Calculated properties

Compound & Space group & Case & Method & (0001) out-of-plane strain [%] \\
\hline
Zr2InN & P63/mmc & -1.6% biaxial strain in the (0001) plane & DFT-r2SCAN & 1.296 \\
hexagonal Ba$_{5}$Ga$_{5}$Sn & P$\bar{6}$m2 & biaxially strained by -2.4% in the (0001) plane & DFT-r2SCAN & 1.895 \\
rhombohedral Pb$_{2}$Se$_{3}$ & R$\bar{3}$c & biaxially strained by +1% in the (0001) plane & r2SCAN+rVV10 & -1.327 \\
Ge3Sc2Se3Te3 & R3m & +3.6% biaxial strain in the (0001) plane & r2SCAN+rVV10 & -3.877 \\
TiRhCoGe & R3m & -0.8% biaxial strain in the (0001) plane & DFT-PBEsol & 0.720 \\
trigonal Ni$_{2}$Cu & P$\bar{3}$m1 & biaxially strained by -0.75% in the (0001) plane & DFT-PBEsol & 0.477 \\
rhombohedral ordered In$_{0.875}$Ga$_{0.125}$P$_{0.625}$Sb$_{0.375}$ & R3m & biaxially strained by -0.75% in the (0001) plane & DFT-r2SCAN & 0.408 \\
NaLaNiCuAs2 & P-6m2 & +1.6% biaxial strain in the (0001) plane & DFT-r2SCAN & -1.366 \\
trigonal Sn$_{5}$Ge$_{10}$Pb & P3m1 & biaxially strained by -1% in the (0001) plane & DFT-r2SCAN & 0.440 \\
rhombohedral Ga$_{3}$AlBSb$_{5}$ & R3m & biaxially strained by +3% in the (0001) plane & DFT-r2SCAN & -1.261 \\
trigonal ordered Mg$_{0.375}$Hg$_{0.125}$Zn$_{0.5}$Se & P3m1 & biaxially strained by -3% in the (0001) plane & DFT-HSE06 & 2.155 \\
rhombohedral ordered GaSe$_{0.5}$S$_{0.5}$ & R3m & biaxially strained by -1% in the (0001) plane & r2SCAN+D3(BJ) & 0.734 \\
rhombohedral ordered Mg$_{0.25}$Cd$_{0.5}$Zn$_{0.25}$Te & R3m & biaxially strained by -2.25% in the (0001) plane & DFT-r2SCAN & 1.719 \\
Sn6GeSi3 & R3m & -1.5% biaxial strain in the (0001) plane & DFT-r2SCAN & 0.744 \\
hexagonal Hf$_{4}$AuGeC$_{2}$ & P$\bar{6}$m2 & biaxially strained by -3% in the (0001) plane & DFT-r2SCAN & 2.217 \\
rhombohedral Pb$_{4}$SnSe$_{2}$Te$_{3}$ & R$\bar{3}$m & biaxially strained by +2.25% in the (0001) plane & DFT-HSE06 & -2.269 \\
rhombohedral Bi$_{3}$SbS$_{2}$Te$_{4}$ & R3m & biaxially strained by -3.6% in the (0001) plane & HSE06+D3 & 3.693 \\
trigonal KCdCrBr$_{6}$ & P312 & biaxially strained by -1% in the (0001) plane & DFT-HSE06 & 1.637 \\
trigonal Ta$_{2}$WVTe$_{8}$ & P3m1 & biaxially strained by -1.6% in the (0001) plane & r2SCAN+rVV10 & 0.637 \\
2H-BaNiO3 & P63/mmc & +1% biaxial strain in the (0001) plane & DFT-HSE06 & -0.231 \\
trigonal Ti$_{3}$S$_{4}$Te$_{2}$ & P$\bar{3}$m1 & biaxially strained by -0.75% in the (0001) plane & r2SCAN+D3(BJ) & 0.413 \\
hexagonal BaRh$_{3}$Zn$_{2}$ & P6/mmm & biaxially strained by -3.6% in the (0001) plane & DFT-r2SCAN & 2.778 \\
rhombohedral ordered Pd$_{4}$Ga$_{3}$Sn$_{0.5}$Ge$_{0.5}$ & R3 & biaxially strained by +0.5% in the (0001) plane & DFT-r2SCAN & -0.460 \\
hexagonal titanium diselenide (TiSe$_{2}$) & P6$_{3}$mc & biaxially strained by -1% in the (0001) plane & r2SCAN+D3(BJ) & 0.531 \\